First-principles data

* AlSb (aluminum antimonide) [Cmcm], +3% uniaxial strain along [010], other dimensions held: r2SCAN+D3(BJ)+SOC (remark: doubtful) strain-induced change in total energy 2.908 meV/atom